Relaxed structures from a DFT study of atomic H adsorbed on Ir(111) precovered with 3.9 N per nm²

They can include metastable forms and reference structures, such as a clean host or a free molecule. Learned potentials proposed many of the starting structures, and made any amorphous part.

A slab (HIr96N4), relaxed in rev-vdW-DF2 with the first 64 atoms held:
101
Lattice="10.9144 0 0 -5.4572 9.4522 0 0 0 25" pbc="T T F"
Ir 1.364 0.788 6
Ir 4.093 0.788 6
Ir 6.822 0.788 6
Ir 9.55 0.788 6
Ir 0 3.151 6
Ir 2.729 3.151 6
Ir 5.457 3.151 6
Ir 8.186 3.151 6
Ir -1.364 5.514 6
Ir 1.364 5.514 6
Ir 4.093 5.514 6
Ir 6.822 5.514 6
Ir -2.729 7.877 6
Ir 0 7.877 6
Ir 2.729 7.877 6
Ir 5.457 7.877 6
Ir 0 0 8.228
Ir 2.729 0 8.228
Ir 5.457 0 8.228
Ir 8.186 0 8.228
Ir -1.364 2.363 8.228
Ir 1.364 2.363 8.228
Ir 4.093 2.363 8.228
Ir 6.822 2.363 8.228
Ir -2.729 4.726 8.228
Ir 0 4.726 8.228
Ir 2.729 4.726 8.228
Ir 5.457 4.726 8.228
Ir -4.093 7.089 8.228
Ir -1.364 7.089 8.228
Ir 1.364 7.089 8.228
Ir 4.093 7.089 8.228
Ir 0 1.575 10.456
Ir 2.729 1.575 10.456
Ir 5.457 1.575 10.456
Ir 8.186 1.575 10.456
Ir -1.364 3.938 10.456
Ir 1.364 3.938 10.456
Ir 4.093 3.938 10.456
Ir 6.822 3.938 10.456
Ir -2.729 6.301 10.456
Ir 0 6.301 10.456
Ir 2.729 6.301 10.456
Ir 5.457 6.301 10.456
Ir -4.093 8.665 10.456
Ir -1.364 8.665 10.456
Ir 1.364 8.665 10.456
Ir 4.093 8.665 10.456
Ir 1.364 0.788 12.684
Ir 4.093 0.788 12.684
Ir 6.822 0.788 12.684
Ir 9.55 0.788 12.684
Ir 0 3.151 12.684
Ir 2.729 3.151 12.684
Ir 5.457 3.151 12.684
Ir 8.186 3.151 12.684
Ir -1.364 5.514 12.684
Ir 1.364 5.514 12.684
Ir 4.093 5.514 12.684
Ir 6.822 5.514 12.684
Ir -2.729 7.877 12.684
Ir 0 7.877 12.684
Ir 2.729 7.877 12.684
Ir 5.457 7.877 12.684
Ir 0.008 0.001 14.901
Ir 5.465 0.004 14.905
Ir 8.191 0 14.911
Ir -1.365 2.363 14.857
Ir 1.368 2.357 14.901
Ir 4.099 2.364 14.858
Ir 6.826 2.361 14.913
Ir -2.725 4.724 14.913
Ir 0.003 4.722 14.911
Ir 2.74 4.726 14.905
Ir 5.468 4.72 14.922
Ir -4.09 7.084 14.858
Ir -1.364 7.08 14.905
Ir 1.367 7.088 14.858
Ir 4.099 7.08 14.905
Ir -2.722 9.449 14.911
Ir 1.377 3.931 17.055
Ir 6.835 3.931 17.113
Ir -1.351 8.657 17.056
Ir 4.106 8.658 17.055
Ir 0.054 1.545 17.162
Ir 2.699 1.544 17.155
Ir 5.506 1.539 17.158
Ir 8.162 1.539 17.154
Ir -1.344 3.978 17.154
Ir 4.097 3.979 17.156
Ir -2.673 6.278 17.158
Ir -0.026 6.271 17.158
Ir 2.78 6.272 17.165
Ir 5.425 6.278 17.156
Ir -4.08 8.706 17.155
Ir 1.377 8.703 17.158
N -1.35 2.355 18.26
N 4.101 2.355 18.259
N -4.082 7.087 18.259
N 1.375 7.084 18.268
H 6.837 3.931 18.715

A slab (HIr96N4), relaxed in rev-vdW-DF2 with the first 64 atoms held:
101
Lattice="10.9144 0 0 -5.4572 9.4522 0 0 0 25" pbc="T T F"
Ir 1.364 0.788 6
Ir 4.093 0.788 6
Ir 6.822 0.788 6
Ir 9.55 0.788 6
Ir 0 3.151 6
Ir 2.729 3.151 6
Ir 5.457 3.151 6
Ir 8.186 3.151 6
Ir -1.364 5.514 6
Ir 1.364 5.514 6
Ir 4.093 5.514 6
Ir 6.822 5.514 6
Ir -2.729 7.877 6
Ir 0 7.877 6
Ir 2.729 7.877 6
Ir 5.457 7.877 6
Ir 0 0 8.228
Ir 2.729 0 8.228
Ir 5.457 0 8.228
Ir 8.186 0 8.228
Ir -1.364 2.363 8.228
Ir 1.364 2.363 8.228
Ir 4.093 2.363 8.228
Ir 6.822 2.363 8.228
Ir -2.729 4.726 8.228
Ir 0 4.726 8.228
Ir 2.729 4.726 8.228
Ir 5.457 4.726 8.228
Ir -4.093 7.089 8.228
Ir -1.364 7.089 8.228
Ir 1.364 7.089 8.228
Ir 4.093 7.089 8.228
Ir 0 1.575 10.456
Ir 2.729 1.575 10.456
Ir 5.457 1.575 10.456
Ir 8.186 1.575 10.456
Ir -1.364 3.938 10.456
Ir 1.364 3.938 10.456
Ir 4.093 3.938 10.456
Ir 6.822 3.938 10.456
Ir -2.729 6.301 10.456
Ir 0 6.301 10.456
Ir 2.729 6.301 10.456
Ir 5.457 6.301 10.456
Ir -4.093 8.665 10.456
Ir -1.364 8.665 10.456
Ir 1.364 8.665 10.456
Ir 4.093 8.665 10.456
Ir 1.364 0.788 12.684
Ir 4.093 0.788 12.684
Ir 6.822 0.788 12.684
Ir 9.55 0.788 12.684
Ir 0 3.151 12.684
Ir 2.729 3.151 12.684
Ir 5.457 3.151 12.684
Ir 8.186 3.151 12.684
Ir -1.364 5.514 12.684
Ir 1.364 5.514 12.684
Ir 4.093 5.514 12.684
Ir 6.822 5.514 12.684
Ir -2.729 7.877 12.684
Ir 0 7.877 12.684
Ir 2.729 7.877 12.684
Ir 5.457 7.877 12.684
Ir 2.729 4.725 14.847
Ir 0.003 9.445 14.847
Ir 8.184 0.001 14.902
Ir 6.83 2.349 14.899
Ir -1.359 2.365 14.852
Ir 1.363 2.37 14.902
Ir 4.092 2.356 14.921
Ir -2.726 4.722 14.92
Ir 0.01 4.715 14.908
Ir 5.458 4.73 14.899
Ir -4.085 7.085 14.851
Ir -1.36 7.09 14.911
Ir 1.355 7.077 14.933
Ir 4.096 7.074 14.9
Ir -2.717 9.434 14.901
Ir 5.456 9.445 14.919
Ir 2.699 1.541 17.069
Ir 8.199 1.566 17.144
Ir 1.388 3.924 17.14
Ir 6.796 3.905 17.067
Ir -0.024 6.269 17.142
Ir 5.47 6.294 17.142
Ir 4.067 8.632 17.068
Ir -1.352 8.665 17.14
Ir 0.068 1.552 17.164
Ir 5.483 1.623 17.162
Ir 4.164 3.914 17.162
Ir -1.344 3.979 17.164
Ir -2.668 6.278 17.166
Ir 2.76 6.347 17.161
Ir 1.436 8.646 17.159
Ir -4.069 8.71 17.165
N 5.49 0 18.26
N -1.336 2.358 18.264
N 2.765 4.722 18.261
N -4.066 7.085 18.265
H 0.046 6.297 18.741

A slab (HIr96N4), relaxed in rev-vdW-DF2 with the first 64 atoms held:
101
Lattice="10.9144 0 0 -5.4572 9.4522 0 0 0 25" pbc="T T F"
Ir 1.364 0.788 6
Ir 4.093 0.788 6
Ir 6.822 0.788 6
Ir 9.55 0.788 6
Ir 0 3.151 6
Ir 2.729 3.151 6
Ir 5.457 3.151 6
Ir 8.186 3.151 6
Ir -1.364 5.514 6
Ir 1.364 5.514 6
Ir 4.093 5.514 6
Ir 6.822 5.514 6
Ir -2.729 7.877 6
Ir 0 7.877 6
Ir 2.729 7.877 6
Ir 5.457 7.877 6
Ir 0 0 8.228
Ir 2.729 0 8.228
Ir 5.457 0 8.228
Ir 8.186 0 8.228
Ir -1.364 2.363 8.228
Ir 1.364 2.363 8.228
Ir 4.093 2.363 8.228
Ir 6.822 2.363 8.228
Ir -2.729 4.726 8.228
Ir 0 4.726 8.228
Ir 2.729 4.726 8.228
Ir 5.457 4.726 8.228
Ir -4.093 7.089 8.228
Ir -1.364 7.089 8.228
Ir 1.364 7.089 8.228
Ir 4.093 7.089 8.228
Ir 0 1.575 10.456
Ir 2.729 1.575 10.456
Ir 5.457 1.575 10.456
Ir 8.186 1.575 10.456
Ir -1.364 3.938 10.456
Ir 1.364 3.938 10.456
Ir 4.093 3.938 10.456
Ir 6.822 3.938 10.456
Ir -2.729 6.301 10.456
Ir 0 6.301 10.456
Ir 2.729 6.301 10.456
Ir 5.457 6.301 10.456
Ir -4.093 8.665 10.456
Ir -1.364 8.665 10.456
Ir 1.364 8.665 10.456
Ir 4.093 8.665 10.456
Ir 1.364 0.788 12.684
Ir 4.093 0.788 12.684
Ir 6.822 0.788 12.684
Ir 9.55 0.788 12.684
Ir 0 3.151 12.684
Ir 2.729 3.151 12.684
Ir 5.457 3.151 12.684
Ir 8.186 3.151 12.684
Ir -1.364 5.514 12.684
Ir 1.364 5.514 12.684
Ir 4.093 5.514 12.684
Ir 6.822 5.514 12.684
Ir -2.729 7.877 12.684
Ir 0 7.877 12.684
Ir 2.729 7.877 12.684
Ir 5.457 7.877 12.684
Ir 1.363 2.359 14.848
Ir -2.727 4.726 14.847
Ir 4.096 7.092 14.848
Ir 0.001 9.45 14.847
Ir 2.732 0.009 14.898
Ir -1.355 2.366 14.899
Ir 4.092 2.352 14.896
Ir 6.834 2.356 14.925
Ir -0.004 4.716 14.894
Ir 2.74 4.719 14.925
Ir 5.466 4.733 14.896
Ir -1.355 7.084 14.925
Ir 1.371 7.098 14.894
Ir 6.815 7.082 14.898
Ir -5.448 9.447 14.929
Ir 2.73 9.443 14.899
Ir 2.74 1.579 17.134
Ir 8.227 1.551 17.071
Ir -1.357 3.933 17.136
Ir 4.146 3.907 17.073
Ir 0.048 6.274 17.071
Ir 5.46 6.29 17.134
Ir -4.026 8.626 17.106
Ir 1.373 8.661 17.136
Ir -0.042 1.585 17.201
Ir 5.455 1.624 17.162
Ir 6.778 3.916 17.162
Ir 1.363 3.995 17.161
Ir 2.679 6.274 17.161
Ir -2.729 6.35 17.169
Ir -1.407 8.64 17.169
Ir 4.064 8.696 17.201
H -5.289 9.354 18.175
N 5.458 0 18.263
N 1.401 2.403 18.282
N -2.728 4.725 18.263
N 4.077 7.037 18.282

A slab (HIr96N4), relaxed in rev-vdW-DF2 with the first 64 atoms held:
101
Lattice="10.9144 0 0 -5.4572 9.4522 0 0 0 25" pbc="T T F"
Ir 1.364 0.788 6
Ir 4.093 0.788 6
Ir 6.822 0.788 6
Ir 9.55 0.788 6
Ir 0 3.151 6
Ir 2.729 3.151 6
Ir 5.457 3.151 6
Ir 8.186 3.151 6
Ir -1.364 5.514 6
Ir 1.364 5.514 6
Ir 4.093 5.514 6
Ir 6.822 5.514 6
Ir -2.729 7.877 6
Ir 0 7.877 6
Ir 2.729 7.877 6
Ir 5.457 7.877 6
Ir 0 0 8.228
Ir 2.729 0 8.228
Ir 5.457 0 8.228
Ir 8.186 0 8.228
Ir -1.364 2.363 8.228
Ir 1.364 2.363 8.228
Ir 4.093 2.363 8.228
Ir 6.822 2.363 8.228
Ir -2.729 4.726 8.228
Ir 0 4.726 8.228
Ir 2.729 4.726 8.228
Ir 5.457 4.726 8.228
Ir -4.093 7.089 8.228
Ir -1.364 7.089 8.228
Ir 1.364 7.089 8.228
Ir 4.093 7.089 8.228
Ir 0 1.575 10.456
Ir 2.729 1.575 10.456
Ir 5.457 1.575 10.456
Ir 8.186 1.575 10.456
Ir -1.364 3.938 10.456
Ir 1.364 3.938 10.456
Ir 4.093 3.938 10.456
Ir 6.822 3.938 10.456
Ir -2.729 6.301 10.456
Ir 0 6.301 10.456
Ir 2.729 6.301 10.456
Ir 5.457 6.301 10.456
Ir -4.093 8.665 10.456
Ir -1.364 8.665 10.456
Ir 1.364 8.665 10.456
Ir 4.093 8.665 10.456
Ir 1.364 0.788 12.684
Ir 4.093 0.788 12.684
Ir 6.822 0.788 12.684
Ir 9.55 0.788 12.684
Ir 0 3.151 12.684
Ir 2.729 3.151 12.684
Ir 5.457 3.151 12.684
Ir 8.186 3.151 12.684
Ir -1.364 5.514 12.684
Ir 1.364 5.514 12.684
Ir 4.093 5.514 12.684
Ir 6.822 5.514 12.684
Ir -2.729 7.877 12.684
Ir 0 7.877 12.684
Ir 2.729 7.877 12.684
Ir 5.457 7.877 12.684
Ir -2.724 4.725 14.845
Ir 4.092 7.085 14.85
Ir 0.002 9.449 14.846
Ir 2.742 0.005 14.9
Ir -1.354 2.369 14.894
Ir 1.366 2.369 14.855
Ir 4.09 2.354 14.891
Ir 6.833 2.354 14.928
Ir 0.003 4.719 14.905
Ir 2.737 4.718 14.927
Ir 5.465 4.73 14.896
Ir -1.345 7.077 14.934
Ir 1.373 7.093 14.893
Ir 6.823 7.078 14.897
Ir -5.442 9.443 14.926
Ir 2.728 9.44 14.897
Ir 8.241 1.541 17.073
Ir 2.733 1.575 17.141
Ir -1.385 3.919 17.127
Ir 4.146 3.903 17.072
Ir 0.051 6.279 17.116
Ir 2.715 6.295 17.147
Ir 5.473 6.293 17.139
Ir -4.038 8.635 17.074
Ir 1.372 8.668 17.131
Ir -0.042 1.549 17.164
Ir 5.452 1.623 17.166
Ir 6.772 3.915 17.166
Ir 1.374 3.963 17.22
Ir -2.733 6.35 17.163
Ir -1.405 8.639 17.166
Ir 4.094 8.715 17.168
N 5.459 -0.001 18.265
N 1.359 2.299 18.302
N 8.173 4.725 18.266
N 4.109 7.095 18.268
H 0.608 5.168 18.375

A slab (HIr96N4), relaxed in rev-vdW-DF2 with the first 64 atoms held:
101
Lattice="10.9144 0 0 -5.4572 9.4522 0 0 0 25" pbc="T T F"
Ir 1.364 0.788 6
Ir 4.093 0.788 6
Ir 6.822 0.788 6
Ir 9.55 0.788 6
Ir 0 3.151 6
Ir 2.729 3.151 6
Ir 5.457 3.151 6
Ir 8.186 3.151 6
Ir -1.364 5.514 6
Ir 1.364 5.514 6
Ir 4.093 5.514 6
Ir 6.822 5.514 6
Ir -2.729 7.877 6
Ir 0 7.877 6
Ir 2.729 7.877 6
Ir 5.457 7.877 6
Ir 0 0 8.228
Ir 2.729 0 8.228
Ir 5.457 0 8.228
Ir 8.186 0 8.228
Ir -1.364 2.363 8.228
Ir 1.364 2.363 8.228
Ir 4.093 2.363 8.228
Ir 6.822 2.363 8.228
Ir -2.729 4.726 8.228
Ir 0 4.726 8.228
Ir 2.729 4.726 8.228
Ir 5.457 4.726 8.228
Ir -4.093 7.089 8.228
Ir -1.364 7.089 8.228
Ir 1.364 7.089 8.228
Ir 4.093 7.089 8.228
Ir 0 1.575 10.456
Ir 2.729 1.575 10.456
Ir 5.457 1.575 10.456
Ir 8.186 1.575 10.456
Ir -1.364 3.938 10.456
Ir 1.364 3.938 10.456
Ir 4.093 3.938 10.456
Ir 6.822 3.938 10.456
Ir -2.729 6.301 10.456
Ir 0 6.301 10.456
Ir 2.729 6.301 10.456
Ir 5.457 6.301 10.456
Ir -4.093 8.665 10.456
Ir -1.364 8.665 10.456
Ir 1.364 8.665 10.456
Ir 4.093 8.665 10.456
Ir 1.364 0.788 12.684
Ir 4.093 0.788 12.684
Ir 6.822 0.788 12.684
Ir 9.55 0.788 12.684
Ir 0 3.151 12.684
Ir 2.729 3.151 12.684
Ir 5.457 3.151 12.684
Ir 8.186 3.151 12.684
Ir -1.364 5.514 12.684
Ir 1.364 5.514 12.684
Ir 4.093 5.514 12.684
Ir 6.822 5.514 12.684
Ir -2.729 7.877 12.684
Ir 0 7.877 12.684
Ir 2.729 7.877 12.684
Ir 5.457 7.877 12.684
Ir 2.731 4.725 14.846
Ir -5.455 9.45 14.846
Ir 8.196 0.006 14.897
Ir 1.377 2.356 14.927
Ir 4.102 2.37 14.895
Ir 6.824 2.369 14.854
Ir 9.548 2.354 14.893
Ir -2.719 4.72 14.928
Ir 0.007 4.732 14.893
Ir 5.458 4.718 14.899
Ir -4.085 7.093 14.899
Ir -1.368 7.084 14.854
Ir 1.364 7.077 14.897
Ir 4.109 7.08 14.93
Ir -2.731 9.441 14.895
Ir 0.014 9.444 14.926
Ir 2.783 1.544 17.074
Ir 8.195 1.571 17.14
Ir -1.302 3.902 17.07
Ir 4.084 3.927 17.132
Ir 0.008 6.295 17.14
Ir 5.485 6.285 17.09
Ir 1.417 8.634 17.072
Ir -4.088 8.677 17.132
Ir -0.005 1.625 17.168
Ir 5.414 1.55 17.165
Ir 1.319 3.918 17.168
Ir 6.819 3.951 17.187
Ir -2.741 6.297 17.187
Ir 2.726 6.351 17.165
Ir 4.049 8.642 17.165
Ir -1.365 8.714 17.165
H 6.795 5.53 18.245
N 0 0.003 18.267
N 6.819 2.311 18.29
N 2.726 4.725 18.267
N -1.321 7.117 18.29
